Calculated properties

Compound & Space group & Functional & Density of states at the Fermi level [per eV per atom] \\
\hline
La$_{2}$ZnAl$_{3}$ & P6$_{3}$/mmc & r2SCAN & 0.40 \\
TiRh$_{4}$Al$_{3}$ & P4/mmm & r2SCAN & 0.51 \\
Ni3PtGa4 & R3 & r2SCAN & 0.29 \\
TiCoNiSn & F$\bar{4}$3m & r2SCAN & 0.51 \\
LaPd$_{2}$Ge$_{2}$ & P4/nmm & r2SCAN & 0.54 \\
Ti$_{4}$ZnGa$_{5}$ & P4/m & r2SCAN & 0.53 \\
CoZn$_{7}$ & Fm$\bar{3}$m & r2SCAN & 0.39 \\
Sc$_{4}$Ni$_{3}$Pt & R$\bar{3}$m & r2SCAN & 0.67 \\